Computed values

We ran r²SCAN+D4 on tetragonal Cs₂SeI₄ in I4/mmm (+1.5% biaxial strain in the (001) plane) and found that its volume is 52.2 Å³ per atom.